First-principles data

C26H12S8 (No. 2), under 2 GPa / r2SCAN+D3(BJ) (remark: doubtful) / directional harmonic mean hole mass ⟨1/mh*⟩⁻¹ 0.816 mₑ
O11 Sc2 Si4 (No. 2), +1.6% uniaxial strain parallel to [100] / DFT (LDA) (remark: doubtful) / directional harmonic mean hole mass ⟨1/mh*⟩⁻¹ 6.055 mₑ